{"formula": "Zr4IrPd3", "sg": "Pm", "xc": "r²SCAN", "ε_2^inter(3 eV)": 15, "ε_2^inter(5 eV)": 11}
{"formula": "Ru3PtGa4", "sg": "Pmmm", "xc": "r²SCAN", "ε_2^inter(0.5 eV)": 56, "ε_2^inter(0.75 eV)": 33, "ε_2^inter(1 eV)": 16, "ε_2^inter(1.25 eV)": 10, "ε_2^inter(1.5 eV)": 9.6, "ε_2^inter(2 eV)": 14}